PW91 run on Pb2AlNbO6 [P4/mmm], neutral Al interstitial, 30-atom cell, from the pure elements (remark: doubtful: it includes the strain energy of another functional's geometry) finished: formation energy = 3.19 eV
r²SCAN run on Heusler TiRu2Al [Fm-3m], neutral Ti-on-Ru antisite, 32-atom cell, from the pure elements finished: formation energy = 0.64 eV
LDA run on TaNbN2 [P-6m2], neutral Nb-on-Ta antisite, 36-atom cell, from the pure elements finished: formation energy = -0.03 eV
r²SCAN run on Ge₃Si₂C [P3m1], neutral C vacancy, 24-site supercell, all Δμ = 0 relative to the elemental phases finished: formation energy = -1.33 eV
PET-OMAD-S+D3(BJ) (machine-learned potential) run on ZnSe (zinc monoselenide) [P6₄22], neutral H interstitial, in the zinc-rich limit, using a cell of 24 atoms finished: formation energy = 1.19 eV
r²SCAN run on θ-Al2Cu [I4/mcm], neutral Cu vacancy, 24-atom cell, Al-rich finished: formation energy = 0.68 eV
PET-OMat-S (machine-learned potential) run on Hf₂ZrS₅Te [P3m1], neutral Te vacancy, 36-site supercell, all Δμ = 0 relative to the elemental phases (remark: doubtful: it includes the strain energy of another functional's geometry) finished: formation energy = 1.98 eV
PBE run on PbSbO₂Br [I4mm], neutral Pb antisite on the Sb site, 25-site supercell, all Δμ = 0 relative to the elemental phases finished: formation energy = 0.31 eV
PET-OMat-S (machine-learned potential) run on NbW₂MoSi₈ [P2/m], neutral Si vacancy (next to 2 Mo, 5 Si and 3 W), 24-site supercell, all Δμ = 0 relative to the elemental phases finished: formation energy = 2.72 eV
PBEsol run on ordered LiTa₀.₅Nb₀.₅O₃ [R3], neutral Nb antisite on the Ta site, 40-site supercell, all Δμ = 0 relative to the elemental phases finished: formation energy = 0.54 eV
SevenNet-0 (machine-learned potential) run on L1₁-ordered PtCu, neutral O interstitial, in the platinum-rich limit, using a cell of 32 atoms finished: formation energy = -0.28 eV
r²SCAN run on HfTi₂VO₈ [P2/m], neutral Li interstitial, 24-site supercell, all Δμ = 0 relative to the elemental phases (remark: doubtful: it includes the strain energy of another functional's geometry) finished: formation energy = -2.09 eV